Q: What does RPBE//rev-vdW-DF2 give for MoO₂I₂ on Mo(110) (remark: the same calculation in rev-vdW-DF2 missed its lab check on binding energies)?
A: The G_ads (harmonic), 10 Pa, 200 °C is -2.53 eV, the G_ads (harmonic), 10 Pa, 300 °C is -2.23 eV and the G_ads (harmonic), 10 Pa, 400 °C is -1.93 eV.

Q: What does optB88-vdW//rev-vdW-DF2 give for H₂ on Ru(101̄5) (remark: the same calculation in rev-vdW-DF2 missed its lab check on binding energies)?
A: The G_ads (harmonic), 10 Pa, 200 °C is 0.36 eV, the G_ads (harmonic), 10 Pa, 300 °C is 0.54 eV and the G_ads (harmonic), 10 Pa, 400 °C is 0.73 eV.